Simulation summary

ordered MoS0.75Se1.25 (#156), substitutional P impurity at the S site (site 3 of 3), sublattice concentration 1/9 by DFT (LDA) (remark: doubtful: it includes the strain energy of another functional's geometry) → substitution energy 1.67 eV
orthorhombic ruthenium diboride, substitutional Au impurity at the Ru site, sublattice concentration 1/8 by revTPSS (remark: doubtful: it includes the strain energy of another functional's geometry) → substitution energy 4.38 eV
ordered In0.6Al0.4P0.2As0.8 (#8), substitutional Zn impurity at the Al site (site 2 of 2), sublattice concentration 1/6 by DFT-PBEsol (remark: doubtful) → substitution energy 0.95 eV
ordered GaTe0.5Se0.5 (#187), substitutional Sb impurity at the Te site, sublattice concentration 1/8 by PBE+D3(BJ) → substitution energy 1.17 eV
ordered Sn0.125Ge0.625Si0.25 (#156), substitutional Bi impurity at the Sn site, sublattice concentration 1/4 by DFT-PBE → substitution energy 0.91 eV
NbMoSe3Te (#156), substitutional S impurity at the Se site (site 1 of 3), sublattice concentration 1/12 by MACE-MPA-0 (machine-learned potential) (remark: doubtful: it includes the strain energy of another functional's geometry) → substitution energy 0.00 eV
silver subfluoride (#164), substitutional B impurity at the F site, sublattice concentration 1/9 by DFT (LDA) → substitution energy 5.34 eV
TiSiC2 (R3m), Hf substituting for Ti, under -1% of biaxial strain in the (0001) plane (on the ordered crystal's own axes), 1 in 16 by r²SCAN+rVV10 → substitution energy 0.44 eV
Al7P2As5 (#160), substitutional Sn impurity at the Al site (site 1 of 7), sublattice concentration 1/21 by PET-OMAD-S (machine-learned potential) → substitution energy 1.14 eV
cobalt antimony sulfide (#198), substitutional P impurity at the S site, sublattice concentration 1/16 by DFT-PBE (remark: doubtful: it includes the strain energy of another functional's geometry) → substitution energy 0.60 eV
ordered BiGa0.5Al0.5O3 (#146), substitutional Sn impurity at the Bi site (site 1 of 2), sublattice concentration 1/8 by DFT-r2SCAN → substitution energy 0.61 eV
ordered HfSn0.5Si0.5O4 (#119), substitutional B impurity at the Si site, sublattice concentration 1/4 by PET-OMat-S (machine-learned potential) → substitution energy 2.85 eV